DFT results

With PBEsol on r2SCAN+rVV10 geometries, we obtain for a free-standing (010) film of 6 cation layers cut from antipolar orthorhombic (Pbca) HfO2 (indexed on a 10.0 × 5.2 × 5.0 Å cell, with 5 H2O taken up on each face per 50 Å² cell) (remark: not checked against measurements) a ΔE vs. bulk m-phase (P21/c) and free H2O at 0 K of -41.7 meV per cation and an energy of the parent bulk crystal relative to the bulk monoclinic (P21/c) phase of 42.3 meV per cation.
With PBEsol on r2SCAN+rVV10 geometries, we obtain for an unsupported (001) nanosheet comprising 6 cationic layers of m-Hf0.5Zr0.5O2 (P21/c) (Hf and Zr in alternate planes, with 3 H2O taken up on each face per 27 Å² cell) (remark: not checked against measurements) a ΔE vs. bulk m-phase (P21/c) and free H2O at 0 K of -143.5 meV per cation and an energy of the parent bulk crystal relative to the bulk monoclinic (P21/c) phase of 0.1 meV per cation.
Calculations on a free-standing ZrO2 slab (parent phase: non-polar orthorhombic Pbcn, orientation: (011), cation layers: 8) (indexed on a 5.0 × 5.6 × 5.2 Å cell, with 3 H2O taken up on each face per 38 Å² cell) with one-shot HSE06 on r2SCAN+rVV10 orbitals and geometries (remark: not checked against measurements; the Pbcn crystal isn't quite a minimum) yield a ΔE vs. bulk m-phase (P21/c) and free H2O at 0 K of 92.8 meV per cation.